At the HSE06 (partly with r2SCAN force constants) + T-matrix and Boltzmann transport level, Co on Sn's site in rutile SnO2 (space group P42/mnm) (neutral, 1 unpaired electron, 1e20 defects/cm³, averaged over directions) (remark: the same calculation in r2SCAN missed its lab check; leaves out scattering by the defect's spin or reorientation) shows a relative reduction in κ_ph (300 K) of 16 % and a defect-induced thermal resistivity at room temperature of 4.0 m K/kW.
At the rev-vdW-DF2 level, the reaction Hf(NH2)CpCl* → Hf(HCl)Cp(NH)* on Hf/N-terminated HfN(100) (remark: this method puts whole depositions too far uphill) shows a surface reaction energy ΔE, each adsorbate in its own cell of 3.16 eV.
According to r2SCAN with HSE06 band edges, interstitial Si (Si(i)) in Al7 B1 N8 (space group Cm, No. 8) (ordered structure, atoms exchanged with the bulk elements) (remark: a lower state may be missing; not checked against measurements) has a defect formation energy with E_F halfway between the VBM and CBM of 2.04 eV and a most stable charge state with the Fermi level at midgap of 2 e.
At the r2SCAN+rVV10 level, the band of the bend of OH bonded to B (mixed with the symmetric B-O stretch of OH bonded to B; the 3rd highest in wavenumber of 3 such; one mode per cell) at the reacting site before the step B-O-H* + Hf(NMe2)4 → B-O-Hf(NMe2)3* + HNMe2 (earlier: BCl3 binds at O-H and loses Cl as HCl, then H2O replaces the grafted group's Cl with OH, releasing HCl (twice)) on α-cristobalite SiO2(101) with 4.9 single silanols per nm² (1.6 nm² cell) (remark: such values missed their lab check in r2SCAN+rVV10) shows a band position (harmonic approximation) of 993 cm⁻¹.
At the collision-limit rate theory on PBE0-D3(BJ)//ωB97X-D3(BJ) level, the reaction of YCl3 with N2H4 to form Y(NH2NH)Cl2 and HCl in the gas phase (remark: the same calculation in ωB97M-V missed its lab check on rates; no saddle was found, and the real rate may be far lower; the pair may be trapped as a complex) shows an upper bound on log10(k_∞/cm³ molecule⁻¹ s⁻¹) at 100 °C of -16.7, an upper bound on log10(k_∞/cm³ molecule⁻¹ s⁻¹) at 200 °C of -15.2, an upper bound on log10(k_∞/cm³ molecule⁻¹ s⁻¹) at 300 °C of -14.2 and an upper bound on log10(k_∞/cm³ molecule⁻¹ s⁻¹) at 400 °C of -13.5.
According to r2SCAN+rVV10, an O atom (in C11H19O2; bonded to C, and to Cu of the surface; one of 2 alike) of reacted 2,2,6,6-tetramethyl-3,5-heptanedione (enol) (split into C11H19O2 (on Cu) and H (on O)) on clean (111)-oriented Cu2O surface (areal coverage of 0.81 per square nanometer) (remark: another termination may be more stable; the surface is metastable, as it has a lower form; includes a rearrangement of the slab; other products may be lower) has a r(O-C) of 1.28 Å, an O(adsorbate)-Cu(surface) bond distance of 1.87 Å and a height above the topmost non-hydrogen atom of the adsorbate-free surface of 0.9 Å.
At the DFT-r2SCAN level, a Ga atom (bonded to 5 O; to 4 O without the defect; 3.44 Å from the defect) at interstitial H (charge +1; as a hydroxyl; nearest metals Ga at 2.4 Å, Ga at 2.4 Å, Ga at 2.6 Å, Zn at 2.7 Å and Zn at 3.1 Å) in amorphous Ga-Zn oxide (Ga:Zn = 5:1) (remark: not checked against measurements; a learned potential made the glass; without the cell's charged background, about 0.2 eV higher per unit of positive charge; with the core hole its sign may differ) shows a Ga 1s BE shift (initial state only) vs. mean Ga BE of the defect-free film of -0.16 eV and a Ga 1s BE shift (initial state only, same atom, defective minus pristine) of -0.23 eV.
At the r2SCAN on r2SCAN+rVV10 geometries level, a Ta atom (bonded to 5 Cl, and to O of the surface) of intact adsorbed TaCl5 on β-Si3N4(0001) with 6.0 OH and 6.0 NH per nm² (coverage 0.67 per nm²) (remark: the surface is metastable, as it has a lower form; a bond of the surface opens) shows a ground-state QTAIM charge of Ta of 2.63 e.
According to optB88-vdW//rev-vdW-DF2, HCHO adsorbed on Ir(111) precovered with 7.8 CO per nm² (1.03 nm² cell) (remark: the same calculation in rev-vdW-DF2 missed its lab check on clean surfaces; the layer rearranges into a higher form than its reference, and a lower one may exist) has an adsorption energy E_ads (negative = bound) of -0.67 eV.
At the RPBE + harmonic transition-state theory on rescaled rev-vdW-DF2 geometries and vibrations level, B ingress at the Al-terminated (100) face of NiAl (B areal density 1.5 nm⁻², initial state: most stable surface site, final state: most stable subsurface site no deeper than 2.15 Å) (remark: not checked against measurements; the saddle leads to a state with a displaced host atom) shows a lg(k/s⁻¹) at 200 °C of -10.0, a lg(k/s⁻¹) at 300 °C of -6.0 and a lg(k/s⁻¹) at 400 °C of -3.1.
According to DFT-r2SCAN, Cu(i) migration in niobium disilicide (NbSi2) (space group P6222, No. 180) (remark: not checked against measurements) has an activation energy for migration in the [100] direction of 1.55 eV, an activation energy for migration in three dimensions of 1.81 eV and a transition-state solution energy of Cu, highest saddle, vs. elemental bulk Cu of 3.64 eV.
According to r2SCAN ΔSCF, the metal atom (of those within 4 Å) whose 1s level changes most at interstitial H (charge +1) in amorphous 3:1:1 indium-gallium-zinc oxide (remark: not checked against measurements; a learned potential made the glass; without the cell's charged background, about 0.2 eV higher per unit of positive charge) has an average Ga 2p binding energy shift for 4 sites occupied by Ga, with respect to the Ga average in the defect-free film of 0.15 eV, a min. ΔBE(Ga 2p) (4 Ga sites, vs. mean Ga BE of the defect-free film) of 0.00 eV and a Ga 2p chemical shift with respect to the average Ga 2p binding energy in the defect-free film, highest of 4 sites where that atom is gallium of 0.28 eV.
According to HSE06 on r2SCAN geometries, SiC (space group F-43m) (in biaxial tension in (111), equal strains in the plane, free along its normal) (remark: not checked against measurements) has an ideal biaxial strength estimated at the r2SCAN peak strain of 50.0 GPa.
At the DFT-r2SCAN level, a Zn atom (bonded to 4 O and 1 H; to 5 O without the defect; 2.15 Å from the defect) at an O vacancy holding one H (charge +1; as H on metal; the missing O was bonded to 1 In and 3 Zn; nearest metals Zn at 1.7 Å, Zn at 2.0 Å, Zn at 2.3 Å, In at 2.8 Å and In at 3.1 Å) in a-InZnO (In:Zn = 1:2) (remark: such values missed their lab check; a learned potential made the glass; includes a lasting rearrangement of the glass) shows a ⁶⁷Zn NQCC (C_Q) of 29.5 MHz and a η_Q of 0.31.
At the DFT-r2SCAN level, Al on Si's site next to interstitial Fe in diamond cubic Si (space group Fd-3m) (net spin 4 μB at charge +1 and 3 μB at charge 0) (remark: one charge would lose its carrier to a band) shows a total mass-weighted distortion ΔQ (+1/0) of 1.61 amu^½ Å and a largest single-atom relaxation between charge states +1 and 0 of 0.15 Å.
At the r2SCAN with HSE06 band edges level, interstitial Au in MgZnO2 (space group Pmc21) (an ordered alloy) (remark: a lower state may be missing; spin-orbit coupling matters here, and is left out; less sure for a partly filled d or f shell; an unsure finite-size correction; the host's gap may be too narrow) shows a charge-state transition level (2+/+) referenced to the VBM of 0.48 eV and a charge-state transition level (2+/+) under the CBM of 3.38 eV.